Computed values

Mn:HfO2 in the antipolar Pbca phase, 6.25 cation% Mn, with compensating V_O on 3.12% of O sites, stress-free, one quasi-random Hf30Mn2O62 cell; r2SCAN+rVV10; effective coordination number of Mn 5.5; mean bond length of Mn 2.174 Å; effective coordination number of Hf 6.7; mean bond length of Hf 2.126 Å; effective coordination number of O 3.4; mean bond length of O 2.127 Å